DFT results

α-quartz SiO$_2$(0001) with a surface F density of 9.7 nm⁻², etch step (*O)2SiF2 + CF4(g) → (*O)SiF3 + *OCF3 (CF4 breaking the Si-O back bond), 1.44 nm² cell
functional: HSE06-D3(BJ)//r2SCAN+rVV10
remark: one edge is a state of the slab's back
calculated HOMO–LUMO gap of the thin slab before the step, including surface states: 7.75 eV
E$_{HOMO}$ − E$_{vac}$ of the slab before reaction: -10.33 eV
lowest unoccupied level of the slab relative to the vacuum level before reaction: -2.58 eV
calculated HOMO–LUMO gap of the thin slab at the transition state, including surface states: 3.83 eV
calculated gap between the highest occupied and lowest unoccupied levels of the thin slab with adsorbed products, including surface states: 7.73 eV